Computed values

Within r²SCAN+U, WO(PO4) [C2/c] is found to have a calculated VBM–CBM gap of 1.10 eV.
Within r2SCAN, tetragonal Zr<sub>2</sub>Cu<sub>2</sub>GeSiAs<sub>2</sub> [P-4m2] is found to have a main component V<sub>zz</sub> of the EFG tensor at Zr of 1.48 ×10²¹ V/m², an EFG asymmetry parameter η at the Zr site of 0.48, a size of the Zr NMR quadrupolar coupling C<sub>Q</sub> of 6.29 MHz, a maximum zirconium nuclear quadrupole resonance (NQR) frequency of 1.81 MHz, a main component V<sub>zz</sub> of the EFG tensor at Ge of -13.6 ×10²¹ V/m² and an EFG asymmetry parameter η at the Ge site of 0.00.
RbGdP2S6 [P-1] was studied in r²SCAN+rVV10, where its m<sub>e</sub>* at 6° from [011] equals 25 mₑ.
Within HSE06, C22H16N2O [P1] is found to have a calculated VBM–CBM gap of 3.48 eV.
Within r2SCAN, orthorhombic In<sub>2</sub>SnO<sub>5</sub> [Cmcm] is found to have a second-order elastic constant C<sub>11</sub> of 231 GPa, a second-order elastic constant C<sub>12</sub> of 123 GPa, a second-order elastic constant C<sub>13</sub> of 120 GPa, a second-order elastic constant C<sub>22</sub> of 267 GPa, a second-order elastic constant C<sub>23</sub> of 98.9 GPa and a second-order elastic constant C<sub>33</sub> of 267 GPa.
Within r2SCAN, perovskite SrHfS3 [Pnma] is found to have a m<sub>h</sub>* along a of 0.36 mₑ, a b-axis hole effective mass of 0.63 mₑ and a m<sub>h</sub>* (∥ c) of 1.7 mₑ.
monoclinic CrVCl<sub>4</sub> [C2/c] was studied in r²SCAN+U, where its effective mass of electrons equals 2.80 mₑ.
Within HSE06, tetragonal Y<sub>5</sub>BiTe<sub>4</sub> [I4/mmm] is found to have a calculated VBM–CBM gap of 0.00 eV.